Calculated properties

We ran PET-OMat-S (machine-learned potential) on orthorhombic Co5Pt6Cu (Cmmm, orthorhombic) and found that its E_f is -0.10 eV per atom. We ran HSE06 on cubic BaMg3 (Fm-3m, cubic) (remark: doubtful: it includes the strain energy of another functional's geometry) and found that its E_f is -0.03 eV per atom.